monoclinic HoRb₃Sb₂Te₆ [C2/m] by hybrid DFT (HSE06) (remark: 4f levels left out) -> theoretical band gap 1.85 eV
Cs2Ba3Cu2Sb2S10 [C2/m] by r²SCAN+rVV10 -> bulk/shear modulus ratio 1.99, longitudinal elastic wave velocity (v_l) 3.61 km/s, transverse sound velocity 1.98 km/s, average sound velocity 2.21 km/s, θ_D 221 K, minimum lattice thermal conductivity κ_min 0.48 W/m-K